compound & symmetry & case & method & remark & result \\
\hline
NdCu4Ag & F-43m & - & r²SCAN & - & enthalpy of formation -0.18 eV per atom \\
Hf$_{2}$TiN$_{2}$ & C2/m & - & r²SCAN & - & average volume per atom 13.0 Å^3/atom \\
Ca$_{5}$ZnO$_{6}$ & C2/m & - & r²SCAN+rVV10 & - & E$_{ST}$ (electron) 0.56 eV; self-trapped electron level depth 2.12 eV \\
La$_{2}$O$_{2}$(CO$_{3}$) & Ama2 & ion: Cu, by: interstitial, directions: 1 & a search for hops corrected in HSE06 (with a learned potential, which alone relaxed some or all structures) & here with no correction for the supercell's size & E$_{m}$ (Cu_i, lowest-barrier path, HSE06) 1.495 eV \\
Nd$_{2}$InTe & Fm$\bar{3}$m & - & r²SCAN & 4f moments left out; the magnetic order is undecided & largest atomic magnetic moment 0.10 Bohr magnetons; μ$_{0M}$ 0.01 T; magnitude of the spin polarisation of the Fermi-level density of states 5 %; ferromagnetic stabilization energy relative to the lowest competing magnetic order 2 meV per magnetic atom \\
BiSb$_{3}$Te$_{3}$ & R$\bar{3}$m & - & r²SCAN+rVV10 & - & E$_{surf}$ for the lowest-energy termination of the most easily formed face 0.15 J m⁻²; work function Φ for the most stable facet and termination 4.48 eV \\
YTa$_{3}$C$_{4}$ & R$\bar{3}$m & face: (0 0 1) & r²SCAN & - & area-averaged γ of the equilibrium crystal shape (ECS) 1.45 J m⁻²; Wulff area fraction of the main facet family 100 %; degree of flatness of the equilibrium particle shape 1; elongation of the equilibrium crystal shape 1.02; ECS sphericity 0.81; E$_{f}$ of a 5 nm nanoparticle -0.504 eV per atom \\
γ-Pb$_{3}$V$_{2}$O$_{8}$ & - & - & r²SCAN & - & electronic contribution to the dielectric constant from r2SCAN 5.45 \\
Li2CaPt3 & P6/mmm & - & r²SCAN & - & enthalpy of formation -0.77 eV per atom \\
CuAu-type InGaAs$_{2}$ & - & (112) facet & PET-MAD, on structures that it relaxed and DFT didn't & on (112), O next to Ga, H to As & dissociative adsorption barrier of gas-phase H$_{2}$O (MLIP, on MLIP-relaxed structures) 0.07 eV; activation energy for H$_{2}$O* dissociation (ML potential energies and geometries) 0.79 eV; MLIP transition-state energy for H$_{2}$O dissociation on MLIP-relaxed structures 0.07 eV; dissociative adsorption energy of H$_{2}$O with fragments on neighboring sites, relaxed and evaluated with a machine-learned potential -0.43 eV \\
Mn$_{2}$V$_{3}$O$_{8}$ & Pca2$_{1}$ & - & r²SCAN+U & - & theoretical density 4.50 g/cm3; energy relative to competing phases 38 meV atom⁻¹ \\
In$_{2}$Si$_{2}$O$_{7}$ & C2/m & - & r²SCAN+rVV10 & - & enthalpy of formation -2.56 eV per atom \\
Hf$_{3}$Zr$_{5}$N$_{8}$ & R$\bar{3}$m & $\mathrm{v_{N}}$ (q = 0), N-rich conditions & r²SCAN & - & defect formation energy 3.49 eV \\
wurtzite GaN & P6$_{3}$mc & $\mathrm{Au_{Ga}}$ & r²SCAN, against HSE06's band edges & - & E$_{C}$ − E$_{D}$ 2.20 eV; energy of the defect's acceptor level (E$_{VBM}$ = 0) 1.70 eV; depth ΔE of the deepest defect level from the closer of E$_{c}$ and E$_{v}$ 1.50 eV \\
Ag2Cd3Cl8 & C2/m & - & r²SCAN+rVV10 & - & G 10 GPa; Young's modulus 26 GPa \\
NiAs-type PtBi & P63/mmc & - & r²SCAN & - & enthalpy of formation -0.28 eV per atom \\
Sr$_{3}$Pd$_{2}$Bi$_{3}$ & Cmcm & $\mathrm{v_{Bi}}$ (q = 0), Bi-rich conditions & r²SCAN & - & defect formation energy 1.65 eV \\
AgIn$_{4}$AlSe$_{8}$ & P$\bar{4}$2m & - & G0W0 from r²SCAN (with r²SCAN's spin-orbit coupling added) & - & computed smallest direct gap from G0W0 with spin-orbit coupling 1.62 eV; computed E$_{g}$,dir − E$_{g}$ (G0W0+SOC) 0.07 eV \\
TaCo2Al5 & I4/mmm & - & r²SCAN, from the Fermi surface & - & average plasma frequency 1.83 eV \\
Mg$_{3}$Zn$_{12}$SnTe$_{16}$ & I$\bar{4}$m2 & (116) facet & r²SCAN & - & surface energy γ 0.40 J m⁻² \\
Nb$_{2}$O$_{5}$ & C2/m & (20$\bar{1}$) facet & r²SCAN & on (20−1), next to Nb and O & r2SCAN activation energy for dissociation of adsorbed H$_{2}$ 1.09 eV; H$_{2}$ dissociation barrier starting from the gas-phase molecule at the r2SCAN level 1.025 eV; E$_{FS}$(H$_{2}$ dissociation, adjacent fragments, r²SCAN) 0.27 eV; transition-state energy E$_{TS}$ for dissociative adsorption of H$_{2}$ (r²SCAN) 1.03 eV \\
Tl$_{2}$BiTe$_{3}$ & Immm & (103) facet & RPBE & - & WF 4.76 eV \\
B$_{2}$S$_{2}$O$_{9}$ & C2 & (001) facet & r²SCAN+rVV10 & - & electron affinity E$_{ea}$ calculated with a semilocal XC functional 2.13 eV; semilocal IP 9.87 eV \\
Mn$_{3}$Fe$_{3}$Ga$_{2}$ & P$\bar{4}$m2 & - & r²SCAN & - & average volume per atom 13.1 Å^3/atom \\